{"compound": "trigonal NpH3", "space_group": "P-3m1, no. 164", "method": "LDA", "formation energy [eV per atom]": -0.17}